formula; symmetry; case; theory; remark; energy of substitution [eV]
In4Ga3AlSb8; Pm; Hg substituting for Ga (site 1 of 3), 1 in 6; r2SCAN+D3(BJ)+SOC; doubtful: it includes the strain energy of another functional's geometry; 0.67
Ti2Rh; I4/mmm; Ga substituting for Rh, 1 in 9; DFT-PBEsol; -; 1.19